DFT results

Q: What does r2SCAN on r2SCAN+rVV10 geometries give for a surface O atom (bonded to 2 Zr, and to Si of the adsorbate; 0.1 Å above the adsorbate-free surface's top heavy atom) beside intact adsorbed SiH(NMe2)3 on clean m-ZrO2(-111) (adsorbed at an areal density of 0.75/nm²)?
A: The Bader charge on O in the ground state is -1.48 e and the Bader atomic charge q(O) in the core-hole final state, hole charge counted is -0.88 e.

Task: estimate the r2SCAN on r2SCAN+rVV10 geometries result for an O atom (in a molecule with no bond to the surface; bonded to H and O; accepting an H bond from O) of intact adsorbed H2O2 on hydroxylated α-Al2O3(0001), with 15.3 bridging OH per nm² (coverage 0.73 per nm²).
Answer: Bader charge on O in the ground state -0.67 e

Q: What does r2SCAN on r2SCAN+rVV10 geometries give for an O atom (bonded to C, and to Al of the surface; O-C 1.21 Å, O-surface Al 1.87 Å; one of 2 alike) of intact adsorbed Mo(CO)6 on bare AlN(10-10) surface (adsorbed at an areal density of 1.08/nm²) (remark: a bond of the surface opens)?
A: The Bader charge on O in the ground state is -1.35 e, the Bader atomic charge q(O) in the core-hole final state, hole charge counted is -0.83 e, the increase in the adsorbate's Bader electron population with the core hole (an overestimate of the charge transfer) is 0.22 and the spread of the O 1s initial-state shifts across like atoms (highest minus lowest) is 0.12 eV.

Q: What does r2SCAN give for Rh on Ti's site in rutile TiO2 in P42/mnm (charge -1, atom: O with 2 Ti at 1.92 Å and 1 Rh at 2.00 Å, 2.0 Å from the defect)?
A: The ground-state Bader charge of O is -1.07 e and the change in O Bader charge relative to the perfect crystal is 0.10 e.

Q: What does r2SCAN on r2SCAN+rVV10 geometries give for a surface O atom (bonded to 3 La, and to Al of the adsorbate; 0.8 Å below the adsorbate-free surface's top heavy atom) beside the adsorbed product of the step O-AlMe2* + H2O → O-AlMe(OH)* + CH4 (earlier: AlMe3 monomer binds at O-H and loses Me as CH4) on hydroxylated hexagonal La2O3(0001) surface at a coverage of 10.0 OH nm⁻² (adsorbed at an areal density of 0.83/nm²) (remark: one of several forms of this termination; the surface is metastable, as it has a lower form; the product may have lower forms)?
A: The Bader charge on O in the ground state is -1.52 e.

Task: estimate the r2SCAN result for an O atom (bonded to 1 Si at 1.62 Å and 1 Ti at 1.88 Å with an angle of 95°; bonded to the added Ti; 4.0 Å into the amorphous SiO2 from the electrode's outer plane) at Ti on Si's site (2.1 Å into the amorphous SiO2 from the electrode's outer plane) in a stack of amorphous SiO2 sandwiched between TiN(001) electrodes with 1.7 additional O atoms/nm² (remark: one small model of the interface).
Answer: Bader charge on O in the ground state -1.42 e and electron gain on the core-hole atom in bands within about 1 eV of the Fermi level -0.01

Q: What does r2SCAN give for N on O's site next to Nb on Hf's site in monoclinic HfO2 in P21/c (charge 0, on the O site with 4 Hf at 2.14 to 2.25 Å)?
A: The O Bader charge (one atom, 4.7 Å from the defect center) is -1.29 e.

Q: What does r2SCAN give for titanium at the hafnium position complexed with lanthanum at the zirconium position in ordered Hf0.5Zr0.5O2 in Pc, monoclinic (ferroelectric orthorhombic phase with alternating (001) planes of Hf and Zr, q = -1)?
A: The O Bader charge (one atom, 4.2 Å from the defect center) is -1.33 e.

Q: What does r2SCAN give for a potassium interstitial complexed with aluminum at the silicon position in quartz (silica) in P3221, trigonal (charge 0, atom: O with 1 Si at 1.58 Å, 1 Al at 1.76 Å and 1 K at 2.38 Å, 1.8 Å from the defect)?
A: The ground-state Bader charge of O is -1.62 e and the change in O Bader charge relative to the perfect crystal is 0.00 e.

Task: estimate the r2SCAN result for scandium at the silicon position complexed with oxygen at the carbon position in 4H-silicon carbide in P63mc, hexagonal (4H polytype, charge -1, on the C site with 4 Si at 1.88 to 1.90 Å and the Si site with 4 C at 1.88 to 1.89 Å, atom: O with 2 Si at 1.67 to 1.68 Å and 1 Sc at 2.11 Å, part of the defect).
Answer: ground-state Bader charge of O -1.67 e

Task: estimate the r2SCAN result for a hydrogen interstitial complexed with a hydrogen interstitial in bixbyite scandium oxide (q = 0).
Answer: average Bader charge of 2 O atoms 3.6 Å from the defect center -1.38 e, O Bader charge (one atom, 3.7 Å from the defect center) -1.38 e, Sc Bader charge (one atom, 3.7 Å from the defect center) 2.07 e, Sc Bader charge (one atom, 3.9 Å from the defect center) 2.08 e and Sc Bader charge (one atom, 4.0 Å from the defect center) 2.07 e

Task: estimate the r2SCAN on r2SCAN+rVV10 geometries result for an O atom (bonded to C and Al; accepting an H bond from N) of intact adsorbed AlMe2(OiPr) on (111) face of TiN with NH filling all positions of the missing next nitrogen layer (adsorbed at an areal density of 1.08/nm²) (remark: an idealized termination; the hole is probably overscreened in this small cell).
Answer: Bader atomic charge q(O) in the core-hole final state, hole charge counted -0.78 e and increase in the adsorbate's Bader electron population with the core hole (an overestimate of the charge transfer) 0.23

Q: What does r2SCAN on r2SCAN+rVV10 geometries give for a surface O atom (bonded to H and Zn, and to Sn of the adsorbate; 0.7 Å above the adsorbate-free surface's top heavy atom) beside the adsorbed product of the step O-H* + Sn(OMe)4 → O-Sn(OMe)3* + MeOH on hydroxylated wurtzite ZnO(0001) with a bridging OH density of 5.6 × 10¹⁴ cm⁻² (adsorbed at an areal density of 0.92/nm²) (remark: the slab has an unscreened polarization field; the product may have lower forms)?
A: The Bader charge on O in the ground state is -1.28 e and the Bader atomic charge q(O) in the core-hole final state, hole charge counted is -0.82 e.

Task: estimate the r2SCAN on r2SCAN+rVV10 geometries result for a surface O atom (bonded to 2 Ta, and to Ta of the adsorbate; 1.9 Å below the adsorbate-free surface's top heavy atom) beside the adsorbed product of the step O-Ta(NMe2)4* + H2O → O-Ta(NMe2)3(OH)* + HNMe2 (earlier: Ta(NMe2)5 binds at O-H and loses NMe2 as HNMe2) on amorphous Ta2O5 with 4.7 OH groups/nm² (adsorbed at an areal density of 0.79/nm²) (remark: one small patch, and a learned potential made the glass; the surface is metastable, as it has a lower form; the product may have lower forms).
Answer: Bader charge on O in the ground state -1.26 e and Bader atomic charge q(O) in the core-hole final state, hole charge counted -0.78 e

Q: What does r2SCAN on r2SCAN+rVV10 geometries give for an O atom (in OH; bonded to H, and to 4 Cu of the surface; one of 2 alike) of reacted H2O2 (split into 2 × OH (on Cu)) on clean Cu(100) surface (adsorbed at an areal density of 0.99/nm²) (remark: other products may be lower)?
A: The Bader charge on O in the ground state is -1.26 e, the Bader atomic charge q(O) in the core-hole final state, hole charge counted is -0.88 e and the increase in the adsorbate's Bader electron population with the core hole (an overestimate of the charge transfer) is 0.48.

Q: What does r2SCAN give for a hydrogen interstitial complexed with fluorine at the oxygen position in rhombohedral lanthanum aluminate (q = 0)?
A: The O Bader charge (one atom, 2.7 Å from the defect center) is -1.56 e, the O Bader charge (one atom, 2.8 Å from the defect center) is -1.55 e, the average Bader charge of 2 O atoms 2.9 Å from the defect center is -1.53 e, the average Bader charge of 2 La atoms 3.0 Å from the defect center is 2.17 e, the O Bader charge (one atom, 3.2 Å from the defect center) is -1.54 e and the La Bader charge (one atom, 4.6 Å from the defect center) is 2.13 e.

Q: What does r2SCAN give for an additional O atom in a-Ru50Zr50 (in one cell, at the highest saddle of the easiest endless path, with nearby atoms Zr 2.07, Zr 2.10, Ru 2.11, Ru 2.13 Å away) (remark: a learned potential made the glass)?
A: The QTAIM charge on O is -1.26 e, the est. partial vol. of O is 8.2 Å3 and the max. displacement u_max of the host atoms (reached by Ru) is 0.28 Å.

Task: estimate the r2SCAN result for an yttrium vacancy complexed with hafnium at the yttrium position in bixbyite yttrium oxide (defect charge -2, sites: Y (6 × O at 2.28 Å) and Y (6 × O at 2.25–2.33 Å)).
Answer: O Bader charge (one atom, 1.5 Å from the defect center) -1.39 e, O Bader charge (one atom, 1.6 Å from the defect center) -1.37 e, average Bader charge of 2 O atoms 2.9 Å from the defect center -1.44 e, average Bader charge of 2 Y atoms 3.0 Å from the defect center 2.20 e, O Bader charge (one atom, 3.0 Å from the defect center) -1.42 e and O Bader charge (one atom, 3.2 Å from the defect center) -1.45 e

Q: What does r2SCAN give for chromium at the titanium position in antiferrodistortive strontium titanate (charge +2, atom: O with 1 Cr at 1.71 Å, 1 Ti at 2.21 Å and 4 Sr at 2.78 to 2.84 Å, 1.7 Å from the defect) (remark: metastable, as the same atoms form a lower defect)?
A: The ground-state Bader charge of O is -1.03 e and the change in O Bader charge relative to the perfect crystal is 0.28 e.

Task: estimate the r2SCAN on r2SCAN+rVV10 geometries result for a surface O atom (bonded to H and Ge, and to Zr of the adsorbate; 0.1 Å above the adsorbate-free surface's top heavy atom) beside the adsorbed product of the step O-H* + ZrCl4 → O-ZrCl3* + HCl on Ge(100)(2×1) with 0.5 ML OH and 0.5 ML H paired on each dimer, with OH confined to one side of the row (adsorbed at an areal density of 0.78/nm²) (remark: the product may have lower forms).
Answer: Bader charge on O in the ground state -1.26 e and Bader atomic charge q(O) in the core-hole final state, hole charge counted -1.03 e

Q: What does r2SCAN give for O migration by the interstitial mechanism in W2C in P-31m (at the highest saddle for diffusion in three dimensions, O next to 4 W and 3 C)?
A: The net Bader charge of oxygen is -1.16 e and the Bader atomic volume of oxygen is 8.0 Å3.

Task: estimate the r2SCAN result for zinc at the indium position complexed with molybdenum at the indium position in c-indium oxide (charge +2, on the In site with 6 O at 2.13 to 2.23 Å, atom: O with 1 Mo at 1.81 Å and 2 In at 2.38 Å, 1.8 Å from the defect).
Answer: ground-state Bader charge of O -1.07 e and change in O Bader charge relative to the perfect crystal 0.22 e

Q: What does r2SCAN give for an additional O atom in a-Ti38B25N37 (in one cell, at the highest saddle of the easiest endless path, with nearby atoms B 1.39, Ti 1.92, Ti 1.99 Å away) (remark: a learned potential made the glass)?
A: The QTAIM charge on O is -1.44 e, the est. partial vol. of O is 4.3 Å3 and the max. displacement u_max of the host atoms (reached by N) is 0.50 Å.

Task: estimate the r2SCAN result for an O atom (bonded to 2 Hf at 1.92 to 2.12 Å and 1 Mg at 1.95 Å; bonded to the added Mg; 3.4 Å into the monoclinic HfO2(001) from the electrode's outer plane) at Mg on Hf's site (2.9 Å into the monoclinic HfO2(001) from the electrode's outer plane) in a stack of monoclinic HfO2(001) between Ti3AlC(001) electrodes (remark: one small model of the interface; the stack's own moments are left out).
Answer: Bader charge on O in the ground state -1.38 e and electron gain on the core-hole atom in bands within about 1 eV of the Fermi level 0.00

Task: estimate the r2SCAN result for Tc on Mg's site in MgO in Fm-3m (charge -1).
Answer: average Bader charge of 6 O atoms 2.2 Å from the defect center -1.60 e, average Bader charge of 9 Mg atoms 2.9 Å from the defect center 1.67 e and average Bader charge of 6 Mg atoms 4.2 Å from the defect center 1.66 e

Q: What does r2SCAN on r2SCAN+rVV10 geometries give for an O atom (bonded to 2 O) of intact adsorbed O3 on bare In0.5Ga0.5As(110) surface (adsorbed at an areal density of 0.69/nm²) (remark: the alloy is an ordered stand-in; at best metastable, as a reacted form is lower)?
A: The Bader charge on O in the ground state is -0.12 e.

Q: What does r2SCAN give for an extra O atom in amorphous Ni55W45 (in one cell, at the highest saddle of the easiest endless path, with nearby atoms Ni 1.85, W 2.04, W 2.05, W 2.07, Ni 2.14, W 2.49 Å away) (remark: a learned potential made the glass)?
A: The QTAIM charge on O is -1.21 e, the est. partial vol. of O is 8.2 Å3 and the max. displacement u_max of the host atoms (reached by Ni) is 0.52 Å.

Task: estimate the r2SCAN on r2SCAN+rVV10 geometries result for an O atom (bonded to C and Al; accepting an H bond from N) of intact adsorbed AlMe2(OiPr) on Si(100)-(2×1), with one NH2 and one H on each dimer, and every NH2 on the same side of the row (coverage 0.85 per nm²).
Answer: Bader charge on O in the ground state -1.38 e, Bader atomic charge q(O) in the core-hole final state, hole charge counted -0.79 e and increase in the adsorbate's Bader electron population with the core hole (an overestimate of the charge transfer) 0.10

Q: What does r2SCAN give for an O atom (bonded to 3 Zr at 2.02 to 2.52 Å; 4.4 Å into the amorphous ZrO2 from the electrode's outer plane) in a stack of amorphous ZrO2 MIM capacitor with Pt(111) electrodes (remark: one small model of the interface)?
A: The Bader charge on O in the ground state is -1.28 e and the electron gain on the core-hole atom in bands within about 1 eV of the Fermi level is 0.00.

Q: What does r2SCAN on r2SCAN+rVV10 geometries give for an O atom (in CO; bonded to C) of the adsorbed product of the step Ni(CO)4 → Ni(CO)3* + CO* on clean Al(111) surface (adsorbed at an areal density of 0.91/nm²) (remark: the product may have lower forms)?
A: The Bader charge on O in the ground state is -1.11 e, the Bader atomic charge q(O) in the core-hole final state, hole charge counted is -0.73 e and the increase in the adsorbate's Bader electron population with the core hole (an overestimate of the charge transfer) is 1.14.

Q: What does r2SCAN give for In on Ga's site next to a vacancy of Ga in β-Ga2O3 in C2/m (charge -3, on the Ga site with 4 O at 1.84 to 1.87 Å, the Ga site with 4 O at 1.84 to 1.87 Å, the Ga site with 4 O at 1.84 to 1.87 Å and the Ga site with 6 O at 1.94 to 2.08 Å)?
A: The O Bader charge (one atom, 2.8 Å from the defect center) is -1.29 e, the average Bader charge of 2 O atoms 3.0 Å from the defect center is -1.30 e, the average Bader charge of 2 O atoms 3.4 Å from the defect center is -1.30 e, the O Bader charge (one atom, 3.9 Å from the defect center) is -1.29 e, the O Bader charge (one atom, 5.0 Å from the defect center) is -1.27 e and the O Bader charge (one atom, 5.5 Å from the defect center) is -1.27 e.

Q: What does PBEsol give for an additional O atom in a-VN (begun with parallel moments, in one cell, at the most stable site, with nearby atoms V 1.96, V 1.98, V 2.01, V 2.10 Å away) (remark: a most stable site has a host atom moved to another place, and a lower one may have been missed; a learned potential made the glass)?
A: The QTAIM charge on O is -1.16 e, the est. partial vol. of O is 2.4 Å3, the change in the cell's magnetic moment on adding O is 0.00 μB and the max. displacement u_max of the host atoms (reached by N) is 1.78 Å.